First-principles data

HgAl2SiO6 (C2) / r2SCAN, under hydrostatic pressure / bulk modulus from hydrostatic compression 135 GPa
Hf3Ir2CuInSb2 (Imm2) / r2SCAN, under hydrostatic pressure / bulk modulus from hydrostatic compression 144 GPa